Calculated properties

SevenNet-0 (machine-learned potential) run on YRhAu2 in I-4m2, neutral Rh-on-Au antisite (site 2 of 2), 32-atom cell, from the pure elements finished: defect formation energy = 0.29 eV
r2SCAN+D3(BJ) run on CuSr in Pnma, #62, hafnium incorporated on the strontium sublattice (7-fold site), substituted fraction x = 1/16 finished: density of states within about 0.4 eV of the Fermi level = 0.589 states/eV per atom
r2SCAN+rVV10 run on AlInTe3 in R3m, #160, mercury incorporated on the aluminum sublattice, substituted fraction x = 1/7 finished: lattice constant a = 4.195 Å, lattice constant c = 29.96 Å, mean distance from the doped site to its 6 nearest neighbours = 3.332 Å, change in volume per atom = 4.750 %
HSE06 run on RhTa2V in P42/mmc, #131 finished: density of states within about 0.4 eV of the Fermi level = 0.547 states/eV per atom
r2SCAN+D3(BJ)-ATM run on C5Ti3Zr2 in R-3m, #166, neutral interstitial oxygen atom, 40-atom simulation cell finished: density of states within about 0.4 eV of the Fermi level = 0.152 states/eV per atom
HSE06 run on Fe2Co3Ge in P-3m1, Cr substituting for Fe (site 2 of 3), 1 in 12 (remark: doubtful: it includes the strain energy of another functional's geometry) finished: substitution energy = 1.06 eV
PBEsol+DMFT run on BCo6GeSi in P-6, #174 finished: largest lasting moment of a d shell in the paramagnet = 0.433 μB, largest instantaneous moment of a d shell = 1.458 μB, mass enhancement of the quasiparticles = 1.731
rVV10 run on HfPt2S2Se4 in C2/m, #12, 2D sheet, 2-layer slab finished: electron affinity = 4.84 eV